Computed values

## In7GaTe2Se6 (space group Pm), neutral In vacancy (site 2 of 7), 32-atom cell, from the pure elements
r²SCAN+D3(BJ) results
energy of formation: 2.50 eV

## FeBiO$_{4}$ (space group No. 65), neutral vacancy on the Bi sublattice, 24-atom supercell, referenced to the pure elements
r2SCAN meta-GGA results
remark: doubtful
energy of formation: 7.00 eV

## MnRh$_{5}$Cu$_{2}$ (space group No. 139), neutral vacancy on the Mn sublattice, 32-atom supercell, referenced to the pure elements
MACE-MPA-0 (machine-learned potential) results
energy of formation: 2.39 eV

## MgBeSi$_{2}$As$_{4}$ (space group No. 82), neutral vacancy on the Si sublattice (site 2 of 2), 64-atom supercell, referenced to the pure elements
PET-OMat-S+D3(BJ) (machine-learned potential) results
energy of formation: 3.16 eV